Simulation summary

We ran LDA on r2SCAN+rVV10 geometries on a shorted capacitor of polar (Pca21) Hf0.5Zr0.5O2 (001) between IrAl(110) electrodes (8 cation planes thick, ordered alloy, CsCl-type IrAl strained to fit the film, abrupt single-domain model, polarization counted from cubic fluorite, polarized from bottom to top, with one O moved from the film's outermost layer into the electrode at the top interface, one per 79 Å², neutral cell) (remark: the same calculation in r2SCAN+rVV10 missed its lab check; an electrode reconstructed; the defect may be spread over several sites) and found that its total-energy change for uptake of that oxygen atom by the electrode is 3.08 eV.